Simulation summary

formula  case  functional  remark  result
amorphous Sc2O3  one triplet O2 molecule, at one cell's lowest site, centred 2.32 Å from the nearest atom of the undisturbed glass, closest contact O to Sc 2.38 Å  r2SCAN+rVV10  not checked against measurements; a learned potential made the glass; the search can miss sites where the gas takes an electron or reacts; the gas is partly an ion, which semilocal DFT favours; some of the gas's spin passes to the glass  E(host + dissolved gas) − E(host) − E(free gas) 0.54 eV; zero-point vibrational energy (ZPVE) correction to the solution energy 0.05 eV
interstitially incorporated Zn in amorphous Zn2SiO4  charge 0, mean over cells' lowest sites  r2SCAN  not checked against measurements; a learned potential made the glass; charge or spin leaves the guest in some cells  incorporation energy with respect to bulk Zn 0.45 eV; incorporation energy relative to an isolated Zn atom -1.02 eV